Simulation summary

Task: estimate the r2SCAN+rVV10 result for UDy₂Cs₃S₆ [C2/m, #12] (remark: 4f levels left out).
Answer: states at Fermi level with spin-orbit coupling 0.13 per eV per atom

Q: What does r2SCAN give for Au₂Pd₆BP [R3̄, #148]?
A: The states at Fermi level with spin-orbit coupling is 0.30 per eV per atom.

Task: estimate the r2SCAN result for MoW₆Ta₅ [Immm, #71].
Answer: states at Fermi level with spin-orbit coupling 0.53 per eV per atom

Task: estimate the r2SCAN result for Pt₂PdRh [P4/mmm, #123].
Answer: states at Fermi level with spin-orbit coupling 1.42 per eV per atom

Task: estimate the r2SCAN result for CaSr₂SbO₆ [C2/m, #12].
Answer: states at Fermi level with spin-orbit coupling 0.65 per eV per atom

Task: estimate the r2SCAN result for Sr2Ni3Sb4 [P-4m2].
Answer: states at Fermi level with spin-orbit coupling 0.47 per eV per atom

Q: What does r2SCAN give for In₄PtY₅ [P4/mmm, #123]?
A: The states at Fermi level with spin-orbit coupling is 0.53 per eV per atom.

Task: estimate the r2SCAN result for Hf₃MgN [Cmcm, #63].
Answer: states at Fermi level with spin-orbit coupling 0.52 per eV per atom and cohesive energy with spin-orbit coupling 5.66 eV/atom

Q: What does r2SCAN+rVV10 give for Pd₂TeSe₃ [C2/m, #12]?
A: The states at Fermi level with spin-orbit coupling is 0.40 per eV per atom.

Task: estimate the r2SCAN result for ScHf3N [Pmn21].
Answer: states at Fermi level with spin-orbit coupling 0.68 per eV per atom and cohesive energy with spin-orbit coupling 6.18 eV/atom

Task: estimate the r2SCAN result for Eu2TiSbO7 [Ima2].
Answer: states at Fermi level with spin-orbit coupling 0.70 per eV per atom

Q: What does r2SCAN+rVV10 give for Po [R3̄m, #166]?
A: The states at Fermi level with spin-orbit coupling is 0.57 per eV per atom.

Task: estimate the r2SCAN result for TlAuAg₂Mg₂Sc₂ [P4̄m2, #115].
Answer: states at Fermi level with spin-orbit coupling 0.48 per eV per atom

Q: What does r2SCAN give for Sc4AuSnN [Cmcm]?
A: The states at Fermi level with spin-orbit coupling is 0.53 per eV per atom.

Task: estimate the r2SCAN result for Au₄CuPd [C2/m, #12].
Answer: states at Fermi level with spin-orbit coupling 0.28 per eV per atom

Task: estimate the r2SCAN result for Pt₆CoHf [P4/mmm, #123].
Answer: states at Fermi level with spin-orbit coupling 0.74 per eV per atom and cohesive energy with spin-orbit coupling 5.80 eV/atom

Task: estimate the r2SCAN result for AuSrGe [P6₃/mmc, #194].
Answer: states at Fermi level with spin-orbit coupling 0.46 per eV per atom

Q: What does r2SCAN give for Ta₆S [P1̄, #2]?
A: The states at Fermi level with spin-orbit coupling is 0.52 per eV per atom and the cohesive energy with spin-orbit coupling is 7.19 eV/atom.

Task: estimate the r2SCAN result for UMnTlS₃ [Cmcm, #63].
Answer: states at Fermi level with spin-orbit coupling 0.20 per eV per atom

Task: estimate the r2SCAN+rVV10 result for La₄PNTe₂ [P2/m, #10].
Answer: states at Fermi level with spin-orbit coupling 0.42 per eV per atom

Q: What does r2SCAN give for BaSrCu3AmO7 [Pmm2]?
A: The states at Fermi level with spin-orbit coupling is 0.36 per eV per atom.

Q: What does r2SCAN+U+rVV10 give for MnAg₃I₂Cl₆ [C2/m, #12]?
A: The states at Fermi level with spin-orbit coupling is 0.42 per eV per atom.

Task: estimate the r2SCAN result for Al₂Ir₂MnTi₂Mg [P4̄m2, #115].
Answer: states at Fermi level with spin-orbit coupling 0.25 per eV per atom and cohesive energy with spin-orbit coupling 5.00 eV/atom

Q: What does r2SCAN give for BiSn₅In₇ [Cm, #8]?
A: The states at Fermi level with spin-orbit coupling is 0.43 per eV per atom.

Task: estimate the r2SCAN result for ZnPt₄La₂Si₃ [P4̄m2, #115].
Answer: states at Fermi level with spin-orbit coupling 0.48 per eV per atom and cohesive energy with spin-orbit coupling 5.49 eV/atom

Task: estimate the r2SCAN result for Zn₂Y₂Te [R3̄m, #166].
Answer: states at Fermi level with spin-orbit coupling 0.77 per eV per atom

Task: estimate the r2SCAN+rVV10 result for La₄GeSb₂Se [P2/m, #10].
Answer: states at Fermi level with spin-orbit coupling 0.13 per eV per atom

Q: What does r2SCAN+rVV10 give for SrGaBi [Pnma]?
A: The states at Fermi level with spin-orbit coupling is 0.09 per eV per atom.

Q: What does r2SCAN+rVV10 give for Np₃HgCs₂S₈ [R3m, #160]?
A: The states at Fermi level with spin-orbit coupling is 0.18 per eV per atom.

Task: estimate the r2SCAN result for W₄NbTa [P3̄m1, #164].
Answer: states at Fermi level with spin-orbit coupling 0.39 per eV per atom and cohesive energy with spin-orbit coupling 7.44 eV/atom

Q: What does r2SCAN give for NbFe4Pt5 [P4/mmm]?
A: The states at Fermi level with spin-orbit coupling is 0.62 per eV per atom and the cohesive energy with spin-orbit coupling is 5.45 eV/atom.

Task: estimate the r2SCAN result for Ir₂LaGe₂ [I4/mmm, #139].
Answer: states at Fermi level with spin-orbit coupling 0.31 per eV per atom